Ag2Al2STe3 [C2], free carriers (electrons); r²SCAN + spin-orbit coupling; Seebeck coefficient (1e+18 cm⁻³ doping, 900 K): -433 uV/K; Seebeck coefficient (1e+19 cm⁻³ doping, 900 K): -243 uV/K; Seebeck coefficient (1e+20 cm⁻³ doping, 900 K): -109 uV/K
half-Heusler AuDyPb, valence-band holes; HSE06; Seebeck coefficient (1e+18 cm⁻³ doping, 900 K): -19 uV/K; Seebeck coefficient (1e+19 cm⁻³ doping, 900 K): -7 uV/K; Seebeck coefficient (1e+20 cm⁻³ doping, 900 K): 94 uV/K; Seebeck coefficient (1e+21 cm⁻³ doping, 900 K): 71 uV/K
CuPt-ordered AlAs2Ga, valence-band holes; r²SCAN + spin-orbit coupling; Seebeck coefficient (1e+18 cm⁻³ doping, 900 K): 652 uV/K; Seebeck coefficient (1e+19 cm⁻³ doping, 900 K): 456 uV/K; Seebeck coefficient (1e+20 cm⁻³ doping, 900 K): 267 uV/K; Seebeck coefficient (1e+21 cm⁻³ doping, 900 K): 118 uV/K
B4O7Pb [Pmn2_1], free carriers (electrons); r²SCAN + spin-orbit coupling; Seebeck coefficient (1e+18 cm⁻³ doping, 900 K): -630 uV/K; Seebeck coefficient (1e+19 cm⁻³ doping, 900 K): -432 uV/K; Seebeck coefficient (1e+20 cm⁻³ doping, 900 K): -239 uV/K; Seebeck coefficient (1e+21 cm⁻³ doping, 900 K): -81 uV/K
Mo2O11Sb2 [R-3m], valence-band holes; HSE06 + spin-orbit coupling; Seebeck coefficient (1e+18 cm⁻³ doping, 900 K): 846 uV/K; Seebeck coefficient (1e+19 cm⁻³ doping, 900 K): 648 uV/K; Seebeck coefficient (1e+20 cm⁻³ doping, 900 K): 450 uV/K; Seebeck coefficient (1e+21 cm⁻³ doping, 900 K): 251 uV/K
Bi2O13P4 [C2/c], valence-band holes; r²SCAN + spin-orbit coupling; Seebeck coefficient (1e+18 cm⁻³ doping, 900 K): 789 uV/K; Seebeck coefficient (1e+19 cm⁻³ doping, 900 K): 591 uV/K; Seebeck coefficient (1e+20 cm⁻³ doping, 900 K): 393 uV/K; Seebeck coefficient (1e+21 cm⁻³ doping, 900 K): 196 uV/K
Y11Nb3O24 [P1], electrons; HSE06 + spin-orbit coupling (remark: The electrons are so heavy that they may hop rather than move in bands, which the calculation assumes); Seebeck coefficient (1e+18 cm⁻³ doping, 900 K): -758 uV/K; Seebeck coefficient (1e+19 cm⁻³ doping, 900 K): -559 uV/K; Seebeck coefficient (1e+20 cm⁻³ doping, 900 K): -360 uV/K; Seebeck coefficient (1e+21 cm⁻³ doping, 900 K): -158 uV/K
Ba2BiO6V [Cmc2_1], valence-band holes; r²SCAN + spin-orbit coupling (remark: The holes are so heavy that they may hop rather than move in bands, which the calculation assumes); Seebeck coefficient (1e+18 cm⁻³ doping, 900 K): 769 uV/K; Seebeck coefficient (1e+19 cm⁻³ doping, 900 K): 570 uV/K; Seebeck coefficient (1e+20 cm⁻³ doping, 900 K): 371 uV/K; Seebeck coefficient (1e+21 cm⁻³ doping, 900 K): 167 uV/K
O4Pb2Ti [Pnma], free carriers (electrons); r²SCAN + spin-orbit coupling; Seebeck coefficient (1e+18 cm⁻³ doping, 900 K): -715 uV/K; Seebeck coefficient (1e+19 cm⁻³ doping, 900 K): -517 uV/K; Seebeck coefficient (1e+20 cm⁻³ doping, 900 K): -321 uV/K; Seebeck coefficient (1e+21 cm⁻³ doping, 900 K): -138 uV/K
C2H10Ce2F10N2 [C2/c], free carriers (electrons); r²SCAN + spin-orbit coupling (remark: The electrons are so heavy that they may hop rather than move in bands, which the calculation assumes); Seebeck coefficient (1e+18 cm⁻³ doping, 900 K): -912 uV/K; Seebeck coefficient (1e+19 cm⁻³ doping, 900 K): -713 uV/K; Seebeck coefficient (1e+20 cm⁻³ doping, 900 K): -515 uV/K; Seebeck coefficient (1e+21 cm⁻³ doping, 900 K): -316 uV/K
SrCa3O4 [Pm-3m], electrons; HSE06 + spin-orbit coupling; Seebeck coefficient (1e+18 cm⁻³ doping, 900 K): -668 uV/K; Seebeck coefficient (1e+19 cm⁻³ doping, 900 K): -470 uV/K; Seebeck coefficient (1e+20 cm⁻³ doping, 900 K): -275 uV/K; Seebeck coefficient (1e+21 cm⁻³ doping, 900 K): -106 uV/K
Hf2Mg3N6Ti [C2/m], valence-band holes; r²SCAN + spin-orbit coupling (remark: The undoped crystal's own electrons and holes change the coefficient by 10 μV/K or more up to 10¹⁸ per cm³ at 900 K, and the second set's often at heavier doping and lower temperature too. Those values hang on the gap, and on giving electrons and holes the same relaxation time. r2SCAN usually makes a gap too narrow. HSE06 gives these bands a gap of 1.73 eV); Seebeck coefficient (1e+18 cm⁻³ doping, 900 K): 635 uV/K; Seebeck coefficient (1e+19 cm⁻³ doping, 900 K): 532 uV/K; Seebeck coefficient (1e+20 cm⁻³ doping, 900 K): 339 uV/K; Seebeck coefficient (1e+21 cm⁻³ doping, 900 K): 166 uV/K
La2MgO6Sn [R-3], valence-band holes; HSE06 + spin-orbit coupling; Seebeck coefficient (1e+18 cm⁻³ doping, 900 K): 860 uV/K; Seebeck coefficient (1e+19 cm⁻³ doping, 900 K): 661 uV/K; Seebeck coefficient (1e+20 cm⁻³ doping, 900 K): 463 uV/K; Seebeck coefficient (1e+21 cm⁻³ doping, 900 K): 265 uV/K
Cd3MgS4 [P-43m], valence-band holes; HSE06 + spin-orbit coupling; Seebeck coefficient (1e+18 cm⁻³ doping, 900 K): 770 uV/K; Seebeck coefficient (1e+19 cm⁻³ doping, 900 K): 572 uV/K; Seebeck coefficient (1e+20 cm⁻³ doping, 900 K): 375 uV/K; Seebeck coefficient (1e+21 cm⁻³ doping, 900 K): 187 uV/K
CdMg3O4 [Pmmm], free carriers (electrons); HSE06 + spin-orbit coupling; Seebeck coefficient (1e+18 cm⁻³ doping, 900 K): -488 uV/K; Seebeck coefficient (1e+19 cm⁻³ doping, 900 K): -293 uV/K; Seebeck coefficient (1e+20 cm⁻³ doping, 900 K): -121 uV/K
Ca3PN [Pm-3m], holes; HSE06 + spin-orbit coupling; Seebeck coefficient (1e+18 cm⁻³ doping, 900 K): 619 uV/K; Seebeck coefficient (1e+19 cm⁻³ doping, 900 K): 422 uV/K; Seebeck coefficient (1e+20 cm⁻³ doping, 900 K): 232 uV/K; Seebeck coefficient (1e+21 cm⁻³ doping, 900 K): 87 uV/K